CuRu4 [C2/m] by DFT (LDA) => electronic DOS in a window of about ±0.4 eV centered on the Fermi energy 1.034 states/eV per atom
ScCoBC [Pmm2], 1 + 1 superlattice by DFT-r2SCAN => electronic DOS in a window of about ±0.4 eV centered on the Fermi energy 0.501 states/eV per atom, G_Hill 65.41 GPa, Hill-averaged Young's modulus 172.8 GPa, isotropic Poisson ratio (VRH) 0.321, longitudinal sound velocity vl (polycrystalline) 7.230 km s⁻¹, isotropic aggregate VS 3.713 km s⁻¹
AgPtCu₂ [#10], 3/3 SL by mBEEF => electronic DOS in a window of about ±0.4 eV centered on the Fermi energy 0.342 states/eV per atom
TaCuNiPd [#25], 2/2 SL by DFT-r2SCAN => electronic DOS in a window of about ±0.4 eV centered on the Fermi energy 0.550 states/eV per atom
Mo2AsP [Pmm2], 3 + 3 superlattice by OFR2 => electronic DOS in a window of about ±0.4 eV centered on the Fermi energy 0.452 states/eV per atom
ZrTaC₂ [#166], 1/1 SL by DFT-PBEsol => electronic DOS in a window of about ±0.4 eV centered on the Fermi energy 0.275 states/eV per atom, G_Hill 208.4 GPa, Hill-averaged Young's modulus 504.1 GPa, isotropic Poisson ratio (VRH) 0.209, longitudinal sound velocity vl (polycrystalline) 7.358 km s⁻¹, isotropic aggregate VS 4.461 km s⁻¹
ordered Ta₀.₅Nb₀.₅MnNi₂ [#123], 1/1 SL by PBEsol+SOC => electronic DOS in a window of about ±0.4 eV centered on the Fermi energy 0.821 states/eV per atom, maximum spin magnetic moment on a single atom 2.317 μB, maximum magnitude of the site-projected orbital moment 0.024 μB
tetragonal CrB by DFT-r2SCAN => electronic DOS in a window of about ±0.4 eV centered on the Fermi energy 0.571 states/eV per atom
TiIrRhZn [#216] by DFT-r2SCAN (remark: doubtful: the average over energy may be far from the value at the Fermi level itself, and can even change the other way) => electronic DOS in a window of about ±0.4 eV centered on the Fermi energy 0.229 states/eV per atom
MnCrB₄ [#191], 2/2 SL by DFT-HSE06 => electronic DOS in a window of about ±0.4 eV centered on the Fermi energy 0.151 states/eV per atom, spin polarization around the Fermi energy 24.56 %, maximum spin magnetic moment on a single atom 2.976 μB
Co4Ni [Immm] by DFT-PBEsol => electronic DOS in a window of about ±0.4 eV centered on the Fermi energy 1.136 states/eV per atom, spin polarization around the Fermi energy -61.53 %, maximum spin magnetic moment on a single atom 1.624 μB
Ti₆ZnSn [#123], 2/2 SL by DFT (LDA) => electronic DOS in a window of about ±0.4 eV centered on the Fermi energy 1.347 states/eV per atom